Computed values

harmonic transition-state theory on rev-vdW-DF2 predicts that HCOOH* to HCO* + OH* conversion on a cymene-precovered Ru(0001) surface (0.6 cymene per nm²) (1.59 nm² cell, cymene: p-cymene) (remark: this method missed its lab check on clean surfaces' barriers; an adsorbed state may be short-lived) has a log10 of the reverse rate constant in s⁻¹ at 300 °C, per site at unit coverages of 5.7.
harmonic transition-state theory on rev-vdW-DF2 predicts that the elementary step O3* → O2* + O* on Rh(211) precovered with 1.7 cyclopentadienyl groups per nm² (1.78 nm² cell) (remark: this method missed its lab check on clean surfaces' barriers; it may split as it lands; the search may have missed a lower arrangement of the layer; no saddle was found on the path) has a log10 of the reverse rate constant in s⁻¹ at 300 °C, per site at unit coverages of -10.6.